We ran r2SCAN-D4/SMD//B3LYP-D4 on the aluminum silicate wet-etch step in which aqueous HF2⁻ cleaves the Al–O bond of the model cluster [Al(OH)3-OSi(OH)3]⁻ (3 further explicit waters, etchant at 1 mol/L, a path on which the metal first binds the new group) (remark: this method missed its lab check; continuum solvation is poor at so high a charge; includes the metal's uptake of water; the metal may hold too few waters; forms with a further bridge, which can be much lower, were left out) and found that its free energy of the product complex with respect to the isolated reactants at 25 °C is -26.5 kJ/mol.

When Al–F bond cleavage in AlF2(H2O)3-F by HF in aqueous solution (3 further explicit waters, etchant at 1 mol/L, a path on which the metal first binds the new group) is calculated with r2SCAN-D4/SMD//B3LYP-D4 (remark: this method missed its lab check), the free energy of the product complex with respect to the isolated reactants at 25 °C is -15.4 kJ/mol.

We ran PBE0-D3(BJ)/SMD//B3LYP-D4 on the splitting of ScF2(H2O)-OSc(OH)2(H2O) (Sc2O3 model cluster) at the Sc–O bond by H2O2 (its O–O bond remaining unbroken) under aqueous conditions (3 further explicit waters, etchant at 1 mol/L, a path on which the metal first binds the new group) (remark: this method missed its lab check; includes the metal's uptake of water; the metal may hold too few waters; forms with a further bridge, which can be much lower, were left out) and found that its free energy of the product complex with respect to the isolated reactants at 25 °C is -51.7 kJ/mol.

We ran LC-ωPBE-D3(BJ)/SMD//B3LYP-D4 on the aqueous-phase reaction of HF2⁻ with Ge(GeH3)(OH)2-GeH3 (Ge cluster model) that breaks the Ge-Ge bond (1 further explicit water, etchant at 1 mol/L, associative path) (remark: this method missed its lab check; with so few waters the separated reactants lie too high, so the etchant seems too reactive) and found that its free energy of the product complex with respect to the isolated reactants at 25 °C is -3.0 kJ/mol.

We ran LC-ωPBE-D3(BJ)/SMD//B3LYP-D4 on neutral hydrolysis in water of the Si–C linkage in SiF3–CH2NH2 (cluster model of a low-k film as made or after plasma exposure) (3 further explicit waters, in pure water, associative path) (remark: this method missed its lab check) and found that its free energy of the product complex with respect to the isolated reactants at 25 °C is -162.0 kJ/mol.

When the aqueous cleavage of the Si-Si bond of Si(OH)F-Si on an edge of a ten-atom silicon cage capped with H, as on a (100) face (a cluster model of silicon), by water (helped by NH3) (3 further explicit waters, etchant at 1 mol/L, associative path) is calculated with ωB97M-V/SMD//B3LYP-D4 (remark: this method missed its lab check), the free energy of the product complex with respect to the isolated reactants at 25 °C is -86.1 kJ/mol.

When Si-O bond rupture in the Si(CF3)(OH)2-OSiH3 model cluster by acid hydrolysis with H3O⁺(aq), representing a low-k film or a silane monolayer (3 further explicit waters, etchant at 1 mol/L, associative path) is calculated with PBE0-D3(BJ)/SMD//B3LYP-D4 (remark: this method missed its lab check; probably too high, as the hydronium must stay beside the bond), the free energy of the product complex with respect to the isolated reactants at 25 °C is 51.4 kJ/mol.

When the aqueous cleavage of the Si-Si bond of Si(OH)2-Si on an edge of a ten-atom silicon cage capped with H, as on a (100) face (a cluster model of silicon), by water (helped by H3PO4) (3 further explicit waters, etchant at 1 mol/L, associative path) is calculated with ωB97M-V/SMD//B3LYP-D4 (remark: this method missed its lab check), the free energy of the product complex with respect to the isolated reactants at 25 °C is -67.3 kJ/mol.

We ran PBE0-D3(BJ)/SMD//B3LYP-D4 on Ge–Ge bond scission in the Ge model cluster Ge(GeH3)(OH)2–GeH3 by F⁻(aq) (4 further explicit waters, etchant at 1 mol/L, associative path) (remark: this method missed its lab check) and found that its free energy of the product complex with respect to the isolated reactants at 25 °C is 50.5 kJ/mol.

We ran ωB97M-V/SMD//B3LYP-D4 on the aqueous oxidation of the Si-H bond of Si(SiH3)2(OH)-H (a cluster model of silicon) by H2O2 with HCl (3 further explicit waters, etchant at 1 mol/L, its parts already together, multistep oxidation) (remark: this method missed its lab check) and found that its free energy of the product complex with respect to the isolated reactants at 25 °C is -428.6 kJ/mol.